compound & case & method & remark & adsorption energy before reaction (negative if bound) [eV] & reaction energy (from the separated reactants to the separated products) [eV] & reaction energy (from the separated reactants to the adsorbed products, before desorption) [eV] & desorption energy of the gaseous product [eV] \\
\hline
Si(100)-(2×1) with a monolayer of hydrogen (one H on every dimerized Si) & reaction Si-H* + AlMe2Cl → Si-AlMeCl* + CH4 (ligand exchange on a hydrogen-ended surface), 1.18 nm² cell & HSE06-D3(BJ)//r2SCAN+rVV10 & not checked against measurements & -0.71 & -0.80 & -1.03 & 0.22 \\
α-cristobalite SiO2(101) with 2.4 OSiMe3 and 2.4 OH per nm² & etch step (*O)Si(CH3)3 + HCl(g) → (*O)SiCl(CH3)2 + CH4(g) (HCl replacing CH3), 1.63 nm² cell & ωB97M-V//r2SCAN+rVV10 & not checked against measurements & -0.45 & -1.25 & -1.43 & 0.19 \\